| Crystal | Case | Method | Remark | C_Q(¹⁷O) [MHz] |
|---|---|---|---|---|
| amorphous InGaZnO4 of low density (4.75 g/cm³) | O atom (bonded to 1 In, 1 Ga and 1 Zn at 1.85 to 2.08 Å), defect-free, quenched sample 4 | r2SCAN with semicore states | such values missed their lab check; a learned potential made the glass | 5.28 |